At the OFR2 level, Nb3Mn5Co3Zn (No. 156) (+0.75% uniaxial strain parallel to [0001]) shows a net magnetization of 0.2 Bohr magnetons per atom.

According to r²SCAN, Sr2IrO4 (P4/mmm) has a ΔH_f of -2.1 eV per atom.

At the r²SCAN level, Sn7C7Si2 (No. 156) shows a calculated density of 5.844 g/cc, an average nearest-neighbor distance of 2.065 Å, a cell parameter a of 3.606 Å, a unit-cell edge length c of 24.51 Å and an average distance from the C site to its 4 nearest neighbors of 2.125 Å.

According to GGA-PBEsol, LuSeO3F (No. 2) has a theoretical band-gap energy of 3.9 eV.